DFT results

At the v2-sregTM level, In replacing Ag (InAg) in cubic Cu4AgDy in F-43m, no. 216 (site fraction 1/4) (remark: doubtful: the cells may be in different spin or electronic states, so their differences needn't come from the stated change) shows an average DOS within approximately ±0.4 eV of the Fermi level of 0.818 states/eV per atom, a spin polarisation near the Fermi level of -45.56 %, a total magnetization of the cell of 19.78 Bohr magnetons and a highest spin magnetic moment among all atomic sites of 4.768 Bohr magnetons. At the r²SCAN+D3(BJ) level, hexagonal gallium monotelluride in P6_3/mmc, no. 194 shows an average DOS within approximately ±0.4 eV of the Fermi level of 0.019 states/eV per atom.